Crystal	Symmetry	Case	Method	Remark	Result
BaCuAlSi₂ (barium copper aluminum silicide)	I4̄m2, tetragonal	substitutional As impurity at the Si site (AsSi), sublattice concentration 1/10	optB88-vdW	-	substitution energy -0.46 eV
HfPd₂Te₆ (hafnium palladium telluride)	P3̄m1, trigonal	substitutional I impurity at the Te site (ITe) (site 2 of 3), sublattice concentration 1/24	optB88-vdW	-	density of states within about 0.4 eV of the Fermi level 0.466 states/eV per atom
1T'-TaTe₂	-	substitutional As impurity at the Te site (AsTe) (site 2 of 3), sublattice concentration 1/18	HSE06+D3(BJ)	doubtful: the cells may differ in a second way, such as a distortion that only some of them made, so their differences needn't come from the stated change	substitution energy 0.79 eV
Y₃NiGa₃Si₂ (yttrium nickel gallium silicide)	P6̄2m, hexagonal	(101̄0) surface plane, 11.8 Å thick	r²SCAN	-	work function 3.09 eV
CuIn2AsS2	I-4m2	(100) surface, 4.1 Å film	PBEsol	-	electron affinity 4.22 eV
intermetallic Zr₃Au	P4/mmm, tetragonal	-	LDA	-	density of states within about 0.2 eV of the Fermi level 0.773 states/eV per atom
intermetallic TiAl₂	I4/mmm, tetragonal	substitutional Hg impurity at the Al site (HgAl), sublattice concentration 1/18	PET-MAD-S 1.6 (machine-learned potential)	-	substitution energy 1.07 eV
Sc₂Te₃ (scandium telluride)	C2/m, monoclinic	(010) surface plane, 12.2 Å thick	HSE06	-	surface energy 0.32 J/m2
intermetallic Fe₅Co₄Ni	P4/m, tetragonal	-	r²SCAN	-	density of states within about 0.2 eV of the Fermi level 0.679 states/eV per atom; spin polarisation near the Fermi level -64.52 %; largest spin moment on one atom 3.123 μB
Ti4Mn16AlGa3	P-43m	-	r²SCAN	doubtful: the cells may be in different spin or electronic states, so their differences needn't come from the stated change	density 7.318 g/cm³; mean distance to the nearest neighbour 2.480 Å; lattice constant a 6.668 Å; mean distance from Al to its 16 nearest neighbours 2.790 Å; mean distance from Ga to its 16 nearest neighbours 2.795 Å
intermetallic NiFe	-	film, in (110) orientation,, ~9 Å thick ({100} of the parent cubic lattice), outermost Fe replaced by Ru	WC	-	computed band gap 0.00 eV
Al6 As1 P2 Sb3	P3m1, trigonal	substitutional Sn impurity at the Sb site (SnSb) (site 1 of 3), sublattice concentration 1/12	AM05	doubtful: the moment doesn't fit the electron count, so bands are partly filled on this k-mesh	computed gap between filled and empty levels 0.000 eV
C7 Ge1 Si6 Sn2	Cm, monoclinic	neutral vacancy on the C sublattice (VC) (site 4 of 7), supercell size: 32 atoms, reference: pure elements	r2SCAN+SOC	doubtful: it includes the strain energy of another functional's geometry	formation energy 1.11 eV
MgTl2SiTe4	I-42m	-	HSEsol	-	hole mass (harmonic mean over directions) 0.484 m_e
Ca₃Pd₂As₄ (calcium palladium arsenide)	C2/m, monoclinic	(001) surface plane, 16.1 Å thick	HSE12s+SOC	-	density of states within about 0.2 eV of the Fermi level 0.447 states/eV per atom
Mg₂CdHgTe₄ (magnesium cadmium mercury telluride)	Amm2, orthorhombic	substitutional Bi impurity at the Te site (BiTe) (next to 1 Cd, 1 Hg and 2 Mg), sublattice concentration 1/16	PBEsol	-	substitution energy 2.05 eV